DFT results

According to QSGW, LaSb3O9 (Cmcm) has a minimum direct band gap (QSGW) of 5.76 eV.